Within RPBE//rev-vdW-DF2, the reaction H2* + Br* → HBr* + H* on Si-terminated Mo3Si(110) (remark: not checked against measurements) is found to have a ΔE_rxn (species adsorbed separately) of 1.17 eV.
A surface Ti atom (bonded to 5 N, and to C of the adsorbate; level with the adsorbate-free surface's top heavy atom) beside intact adsorbed MeCHO on clean TiN(100) slab (surface coverage 0.86 nm⁻²) was studied in r2SCAN ΔSCF on r2SCAN+rVV10 geometries (remark: its lab check passed, but had no case like this), where its XPS chemical shift of Ti 2p3/2 from the substrate component equals 0.26 eV, its Ti 2p3/2 initial-state shift vs. the substrate line equals 0.19 eV and its Ti 2p3/2 core-level shift from the substrate line (final-state part only) equals 0.07 eV.
Within ωB97M-V//ωB97X-D3(BJ), the gas-phase dissociation [(LiF)2]⁺ → LiF⁺ + LiF (remark: not checked against measurements; unsure, as CCSD(T) disagrees) is found to have a D(0 K) of 3.17 eV.
Within r2SCAN-D4//ωB97X-D3(BJ), the gas-phase dissociative electron attachment e⁻ + SnH2(OMe)2 → SnH2(OMe)⁻ + OCH3 (remark: not checked against measurements) is found to have a thermochemical threshold at 0 K of 0.96 eV.
The point defect In_B in monoclinic Al7BN8 (Cm) (ordered phase of the alloy) was studied in DFT (r2SCAN), where its Bader charge of the In atom in charge state 0 equals 1.58 e and its Bader charge of the In atom in charge state -2 equals 0.50 e.
Within r2SCAN with semicore states, an In atom (bonded to 4 O at 2.02 to 2.18 Å) in amorphous InGaZnO4 (no defects, quench #4) (remark: such values missed their lab check, which had only other elements; a learned potential made the glass) is found to have a QCC C_Q for In-115 of -161 MHz.
Within CCSD(T)//ωB97X-D3(BJ), the Y(NH2)2⁺ + NH2⁻ channel in the electron-impact ion-pair dissociation of gas-phase Y(NH2)3 (remark: not checked against measurements) is found to have a thermochemical threshold at 0 K of 9.01 eV.
Within ωB97M-V//r2SCAN+rVV10, the etch step (*Si)2(*SiH)SiH + HBr(g) → (*Si)2SiHBr + *SiH2 (HBr breaking the Si-Si dimer bond) on Si(100) 2×1 with both atoms of every dimer bearing one H (surface area of 1.18 nm² per cell) (remark: r2SCAN+rVV10 missed its lab check on barriers) is found to have an activation energy from the adsorbed state of 1.34 eV, an ETS relative to the separated reactants of 1.19 eV, a reverse activation energy of 2.24 eV and a max_(i<j) (Ej − Ei) along the reaction path of 1.34 eV.
L12 TiIr3 (Pm-3m) (r2SCAN structure) was studied in r2SCAN + Boltzmann transport with a constant mean free path (remark: not checked against measurements), where its transverse ordinary magnetoresistance Δρ/ρ0 (three-axis mean, B × mean free path = 100 T·nm) equals 1.1 %, its transverse ordinary magnetoresistance Δρ/ρ0 (three-axis mean, B × mean free path = 1000 T·nm) equals 33 %, its longitudinal orbital MR (three-axis average, field × mean free path = 100 T nm) equals 0.41 % and its longitudinal orbital MR (three-axis average, field × mean free path = 1000 T nm) equals 7.1 %.
Substitutional Sn on the Nb site at the maximum of the generalized stacking fault energy (GSFE) curve for 1/2[1-11] slip on the (110) plane in cubic niobium (Nb) (Im-3m) was studied in RPBE on r2SCAN geometries (remark: not checked against measurements), where its E_seg at the site nearest the fault plane, negative for binding equals 0.016 eV.
Ta on Ru's site in B2 RuAl (Pm-3m) was studied in DFT (r2SCAN) (remark: not checked against measurements), where its V_rel equals 7.2 Å3, its biaxial strain coefficient of the formation energy, (001) plane, tensile strain positive equals -106 meV/% and its formation energy change per unit tensile strain under [100] uniaxial stress equals -36 meV/%.
Within RPBE//rev-vdW-DF2, the reaction CH2* → CH* + H* on Si-terminated CoSi2(111) precovered with 16.1 Si per nm² (1.12 nm² cell) (remark: not checked against measurements) is found to have a ΔE_rxn (species adsorbed separately) of 0.70 eV.
Within RPBE-D3//r2SCAN+rVV10, Ga(iPr)3 adsorbed on α-cristobalite SiO2(101) with 4.9 single silanols per nm² (associative (non-dissociative) adsorption at 0.61 nm⁻²) (remark: the same calculation in r2SCAN+rVV10 missed its lab check) is found to have an E_ads (negative for stable adsorption) of -0.83 eV.
atomic H adsorbed on fluorinated MgO(111), with 13.1 bridging F per nm² (coverage 1.09 per nm²) was studied in ωB97M-V//r2SCAN+rVV10 (remark: not checked against measurements), where its E_ads (negative for stable adsorption) equals 0.02 eV and its adsorption energy referenced to half a gas-phase H2 molecule equals 2.38 eV.
A Ti atom (in C6H18N3Ti; bonded to 3 N, and to 2 O of the surface) of the adsorbed product of the step Ti(NMe2)4 → Ti(NMe2)3* + NMe2* on Mo(110), with half a layer of O in threefold hollows (2×1) (coverage 0.89 per nm²) was studied in r2SCAN on r2SCAN+rVV10 geometries (remark: the product may have lower forms), where its ground-state q_Bader(Ti) equals 2.06 e, its QTAIM charge of Ti in the presence of the core hole, including the hole's charge equals 1.71 e and its screening electrons gained by the adsorbate with the core hole (Bader count, which overstates charge transfer) equals 1.07.
F on C's site next to a vacancy of Si in 4H-SiC (P63mc) (4H polytype, charge 0, spin 1/2, on the hexagonal site of C and the quasi-cubic site of Si, about C1 symmetry, nucleus: Si with 4 C at 1.83 to 1.90 Å, 1.83 Å from the atom with the most spin, the 2nd highest in isotropic coupling's size of 3 such) was studied in PBEsol on HSE06 geometries, where its integrated spin magnetization in the atom's Voronoi volume equals 0.007 electrons.
Within LC-ωPBE-D3(BJ)/SMD//B3LYP-D4, the attack of OH⁻(aq) that breaks the Hf–O bond of HfF3-OSi(OH)3 (a cluster representing hafnium silicate) (hydrolysis in 1 M etchant with 3 extra explicit solvent waters) (remark: this method missed its lab check; no saddle was found, so a constrained structure stands in for it; includes the metal's uptake of water; the metal may hold too few waters; forms with a further bridge, which can be much lower, were left out) is found to have an activation free energy ΔG‡ for breaking the Hf-O bond at 25 °C (referenced to infinitely separated reactants) of -75.6 kJ/mol.
Ni(CO)4 adsorbed on the mixed aluminum/nickel-terminated (110) face of NiAl already covered with 3.2 CH3 species per square nanometer (in-plane cell area 0.94 nm²) was studied in r2SCAN+rVV10//rev-vdW-DF2 (remark: the same calculation in rev-vdW-DF2 missed its lab check on clean surfaces; it may split as it lands; it binds differently on the clean surface), where its E_ads − E_ads(clean surface), positive if weaker equals -1.49 eV.
Within HSE06 (relaxed in HSE06), O interstitial in 1:1:2 (In:Ga:Zn) amorphous In-Ga-Zn oxide (mean across sites) (remark: a learned potential made the glass; not checked against measurements, and a related check on crystals missed) is found to have a (0/1−) thermodynamic transition level below the conduction band edge of 0.65 eV, a (1−/2−) thermodynamic transition level below the conduction band edge of 1.41 eV, a (0/2−) thermodynamic transition level above the valence band edge of 1.48 eV, a (0/1−) thermodynamic transition level above the valence band edge of 1.89 eV and a (1−/2−) thermodynamic transition level above the valence band edge of 1.14 eV.
Within RPBE//rev-vdW-DF2, MoF4(a) → MoF3(a) + F(a) on the Si-terminated (112) face of the tetragonal polymorph of MoSi2 (remark: the saddle is mainly another motion than the bond's breaking) is found to have an Ea from the adsorbed reactant of 0.24 eV.
Within LAK on r2SCAN geometries, an In atom (bonded to 5 O and 1 H; to 6 O without the defect; 2.02 Å from the defect) at an O vacancy holding one H (charge -1; as H on metal; the missing O was bonded to 3 In and 1 Ga; nearest metals In at 2.0 Å, Ga at 2.1 Å, In at 2.2 Å, In at 2.4 Å and Ga at 3.2 Å) in amorphous In-Ga oxide (In:Ga = 1:1) (remark: such values missed their lab check, which had only other elements; a learned potential made the glass; it may ionize in a larger cell; metals trap two of the electrons, and in HSE06 such forms are almost never as stable as charge +1) is found to have a QCC C_Q for In-115 of -243 MHz.
an O vacancy in amorphous In-Ga-Zn oxide (In:Ga:Zn = 1:4:1) was studied in DD-PBE0 (remark: a learned potential made the glass; not checked against measurements; some of its traps are shallow in r2SCAN, and may ionise in a larger cell), where its standard deviation over sites of the Fermi level at which charge states +2 and 0 have equal formation energy equals 0.37 eV, its spread (1σ) of the +2/0 defect transition level over sites, once any downhill hop has occurred in each charge state equals 0.36 eV and its site-to-site standard deviation of the ε(+2/0) charge-transition level, both charge states at the same site equals 0.37 eV.
Within DFT (r2SCAN), wurtzite-structure AlN with 4.17% of its cation sites occupied by B ((0001) film, -3% epitaxial strain, one Al46B2N48 SQS supercell) (remark: not checked against measurements) is found to have an ε11^S (static, ⊥ c) of 7.51 and a static dielectric tensor component ε33 at fixed strain of 8.93.
An In atom (bonded to 4 O; 3.06 Å from the defect) at interstitial H (charge -1; as a hydroxyl; nearest metals In at 2.6 Å, In at 2.7 Å, In at 3.0 Å, In at 3.0 Å and In at 3.1 Å) in amorphous In-Ga-Zn-O (In:Ga:Zn = 3:1:2) was studied in LAK on r2SCAN geometries (remark: such values missed their lab check, which had only other elements; a learned potential made the glass; the structure isn't a minimum in HSE06; it may ionize in a larger cell; metals trap two of the electrons, and in HSE06 such forms are almost never as stable as charge +1; includes a lasting rearrangement of the glass), where its QCC C_Q for In-115 equals -464 MHz.